compound; case; functional; remark; transition level above valence band of amorphous InGaZnO4 (+5/+4) [eV]
C on O's site near the interface of amorphous SiO2 on amorphous InGaZnO4; 1.7 Å into the amorphous InGaZnO4 from interface 1; DFT (r2SCAN); "one site in one model; a metastable level in HSE06; the glass itself may hold the carrier; includes a wider rearrangement of the stack; an unsure charge correction; the same calculation in HSE06 missed its lab check"; 0.36